An O atom (bonded to 3 Ga; 2.84 Å from the defect) at an O vacancy holding one H (charge +1; as H on metal; the missing O was bonded to 1 In and 2 Ga; nearest metals Ga at 1.9 Å, Ga at 2.1 Å, In at 2.2 Å, Ga at 3.6 Å and Ga at 3.6 Å) in amorphous indium-gallium oxide (1:5 In:Ga) was studied in DFT-r2SCAN (remark: such values missed their lab check; a learned potential made the glass), where its ¹⁷O QCC (C_Q) equals 6.63 MHz and its EFG tensor asymmetry equals 0.17.

gaseous CI2 (name: diiodomethylene) was studied in G0W0@ωB97X-D3(BJ)//ωB97X-D3(BJ), where its electron binding energy of occupied level 7, numbered downward from the highest with degenerate levels taken together equals 17.7 eV.

Within ωB97M-V/SMD//B3LYP-D4, the wet-etch step in which H3PO4 in water breaks the Si-O bond of the SiO2 cluster model Si(OSiH3)F2-OSiH3 (2 further explicit waters, etchant at 1 mol/L, associative path) (remark: this method missed its lab check) is found to have an overall free-energy barrier ΔG‡ (25 °C, largest climb from the reactants or any earlier minimum) of 59.2 kJ/mol, a log10 k (Eyring, per bond, k in s⁻¹, 25 °C, 1 M etchant) of 2.4 and a log10 of the bimolecular Eyring rate constant per bond (L mol⁻¹ s⁻¹, 25 °C, dilute limit) of 2.4.

Within LAK on r2SCAN geometries, an In atom (bonded to 5 O; 3.21 Å from the defect) at interstitial H (charge -1; as H on metal; nearest metals Zn at 1.6 Å, In at 2.4 Å, Ga at 2.9 Å, In at 3.0 Å and In at 3.0 Å) in non-crystalline In–Ga–Zn oxide with [In]:[Ga]:[Zn] = 4:1:1 (remark: such values missed their lab check, which had only other elements; a learned potential made the glass; usually not the lowest form at this charge) is found to have a quadrupole coupling constant C_Q of ¹¹⁵In of -219 MHz.

The band of the rock of CH3 bonded to C (mixed with the rock of CH2 bonded to C and N; the highest in wavenumber of 3 such; one mode per cell) at the reacting site after the step O-H* + SiMe3(NEt2) → O-SiMe2(NEt2)* + CH4 on α-cristobalite SiO2(101) with a single-silanol density of 4.9 nm⁻² (1.6 nm² cell) was studied in DFT-PBEsol (remark: such values missed their lab check in r2SCAN+rVV10; the product may have lower forms), where its harm. freq. equals 1168 1/cm.

Within DFT-r2SCAN, Cl_i defect in amorphous In-Zn oxide, cation ratio In:Zn = 1:5 (at a site where it rests at charge -1 as a chloride ion, with Cl bonded to Zn at 2.44 Å, Zn at 2.57 Å, Zn at 2.76 Å, In at 2.76 Å, Fermi level at the conduction band minimum, against ½Cl2) (remark: a learned potential made the glass; not checked against measurements; one site in one model) is found to have an E^f (q = -1) of -0.35 eV.

Within binary-encounter-Bethe (BEB) theory on Hartree-Fock orbitals with an ωB97M-V threshold, gaseous GaH2Et (name: ethyldihydridogallium) (remark: this method missed its lab check) is found to have a peak electron-impact total ionization cross section (TICS) of 9.52 Å².

Within HSE06 on r2SCAN geometries, the F-43m AlSb host with beryllium incorporated at 3.12% of the aluminum lattice positions (5.4×10²⁰ cm⁻³) (periodic array of neutral dopants, at the undoped r2SCAN+rVV10 lattice, no spin-orbit coupling) (remark: not checked against measurements) is found to have a Fermi level depth below the valence band maximum (undoped host, rigid-band approximation, same hole concentration) of 0.177 eV and a D(EF) for rigid bands of the pure host at matched hole density of 4.6e+21 per eV per cm³.